r2SCAN with half a core hole run on amorphous form of InGaZnO4, O atom (neighbours Ga at 2.03 Å (which has 5 O), In at 2.04 Å (4 O), In at 2.22 Å (6 O); 2.34 Å from the defect) at an O vacancy (charge +2; the missing O was bonded to 2 In and 1 Ga; nearest metals In at 2.3 Å, In at 2.5 Å, Ga at 3.0 Å, In at 3.2 Å and Ga at 3.4 Å), broadened by 1 eV, energy scale aligned to the experimental peak of ZnO (remark: not checked against measurements; a learned potential made the glass) finished: maximum cross-section σ_max of the 1st of 4 O K-edge absorption peaks = 0.85 Mb, cross section at the 2nd of 4 maxima in the O K-edge NEXAFS = 1.03 Mb, O K-edge absorption cross section at the 3rd of 4 peaks = 0.80 Mb, oxygen K-edge X-ray absorption cross section at peak 4 of 4 = 0.76 Mb